{"formula": "the gas-phase dissociative ionization e⁻ + WBr2 → WBr + Br⁺ + 2 e⁻", "xc": "r2SCAN-D4//ωB97X-D3(BJ)", "remark": "not checked against measurements", "0 K thermochemical limit for the reaction [eV]": 15.76}
{"formula": "amorphous InGaZnO4", "case": "O atom (bonded to 2 In and 1 Ga; 3.18 Å from the defect) at an O vacancy (charge 0; the missing O was bonded to 1 In and 3 Zn; nearest metals Zn at 1.6 Å, Zn at 1.8 Å, In at 1.9 Å, Zn at 2.5 Å and Ga at 3.3 Å)", "xc": "LAK on r2SCAN geometries", "remark": "such values missed their lab check; a learned potential made the glass", "NQCC C_Q for ¹⁷O [MHz]": 4.35}
{"formula": "ScAl3", "sg": "#221", "case": "Co_Sc at the (111) CTB", "xc": "r2SCAN", "Bader charge of Co at the site nearest the fault plane [e]": -1.89, "nearest-neighbor distance of Co on the site nearest the fault plane [Å]": 2.385, "Q_Bader(Co), far from the fault [e]": -2.36, "nearest-neighbor distance of Co far from the fault [Å]": 2.413, "relaxation volume far from the fault [Å^3]": -7.7}
{"formula": "reaction As(CF3)(g) + e⁻ → As⁻(g) + CF3(g)", "xc": "B2GP-PLYP-D3(BJ)//ωB97X-D3(BJ)", "remark": "not checked against measurements", "0 K thermochemical limit for the reaction [eV]": 1.55}
{"formula": "gas-phase reaction GeCl3(dmae) → GeCl3 + dmae", "case": "dmae: 2-dimethylaminoethoxo", "xc": "a collision-limit estimate on r2SCAN-D4//PBE0-D3(BJ)", "remark": "not checked against measurements", "upper bound on log10(k∞/s⁻¹) at 200 °C": -14.1, "upper bound on log10(k∞/s⁻¹) at 300 °C": -8.0, "upper bound on log10(k∞/s⁻¹) at 400 °C": -3.7}
{"formula": "amorphous In-Ga-Zn-O (In:Ga:Zn = 1:3:6)", "case": "O atom (bonded to 1 In, 1 Ga and 1 Zn; 3.63 Å from the defect) at an O vacancy (charge +2; the missing O was bonded to 1 In, 1 Ga and 1 Zn; nearest metals Ga at 2.3 Å, Zn at 2.4 Å, In at 2.5 Å, Ga at 2.7 Å and Zn at 3.2 Å)", "xc": "r2SCAN", "remark": "such values missed their lab check; a learned potential made the glass", "NQCC C_Q for ¹⁷O [MHz]": 5.75, "asymmetry parameter of the nuclear quadrupole interaction": 0.65}
{"formula": "the reaction BH3* → BH2* + H* on Ir(111) precovered with 7.8 F per nm²", "case": "1.03 nm² cell", "xc": "harmonic transition-state theory on rev-vdW-DF2", "remark": "this method missed its lab check on clean surfaces' barriers; no saddle was found on the path", "lg(k_fwd/s⁻¹) at 200 °C": 10.8, "lg(k_fwd/s⁻¹) at 300 °C": 11.4, "lg(k_fwd/s⁻¹) at 400 °C": 11.8, "common logarithm of the rate constant of the back reaction in s⁻¹ per site, at 300 °C and unit coverages": 12.5}
{"formula": "gas-phase reaction [PbMe2]2 → 2 PbMe2", "xc": "CCSD(T)//PBE0-D3(BJ)", "remark": "not checked against measurements", "dissociation enthalpy ΔH at 298 K [kJ/mol]": 54.6}